tetragonal B₂CS in I4̄2d
functional: r2SCAN
Bader volume averaged over B sites: 3.0 Å3
Bader volume averaged over C sites: 12.8 Å3
Bader volume averaged over S sites: 16.6 Å3

orthorhombic Sc₆Co₂In in Immm
functional: r2SCAN
Bader volume averaged over Sc sites: 15.3 Å3
Bader volume averaged over Co sites: 25.6 Å3
Bader volume averaged over In sites: 40.1 Å3

orthorhombic osmium sesquisilicide (Os₂Si₃) in Pbcn
functional: r2SCAN
Bader volume averaged over Os sites: 19.2 Å3
Bader volume averaged over Si sites: 10.6 Å3

Ca2HfO4 in Pbam
functional: r2SCAN
Bader volume averaged over Ca sites: 11.7 Å3
Bader volume averaged over Hf sites: 10.1 Å3
Bader volume averaged over O sites: 14.6 Å3

TiFe6P4 in P-6m2
functional: r2SCAN
Bader volume averaged over Ti sites: 9.9 Å3
Bader volume averaged over Fe sites: 10.0 Å3
Bader volume averaged over P sites: 14.5 Å3

orthorhombic Rb₂CuVS₄ in Fddd
functional: r2SCAN+rVV10
Bader volume averaged over Rb sites: 27.5 Å3
Bader volume averaged over Cu sites: 13.4 Å3
Bader volume averaged over V sites: 9.5 Å3
Bader volume averaged over S sites: 32.3 Å3

orthorhombic V₅Mn in Cmmm
functional: r2SCAN
Bader volume averaged over V sites: 12.6 Å3
Bader volume averaged over Mn sites: 15.4 Å3

cubic ScCo₂Sb in Fm3̄m
functional: r2SCAN
Bader volume averaged over Sc sites: 9.9 Å3
Bader volume averaged over Co sites: 14.1 Å3
Bader volume averaged over Sb sites: 20.8 Å3

orthorhombic TiCu₄Zn in Pmmm
functional: r2SCAN
Bader volume averaged over Ti sites: 10.5 Å3
Bader volume averaged over Cu sites: 13.2 Å3
Bader volume averaged over Zn sites: 12.2 Å3

Ba3MgTa2O9 in P-3m1
functional: r2SCAN
Bader volume averaged over Ba sites: 21.3 Å3
Bader volume averaged over Mg sites: 4.7 Å3
Bader volume averaged over Ta sites: 9.0 Å3
Bader volume averaged over O sites: 13.2 Å3

hexagonal UOs₂ in P6₃/mmc
functional: r2SCAN
Bader volume averaged over U sites: 18.2 Å3
Bader volume averaged over Os sites: 17.4 Å3

RbLi2Be2F7 in P21/c
functional: r2SCAN
Bader volume averaged over Rb sites: 26.3 Å3
Bader volume averaged over Li sites: 2.9 Å3
Bader volume averaged over Be sites: 1.3 Å3
Bader volume averaged over F sites: 16.3 Å3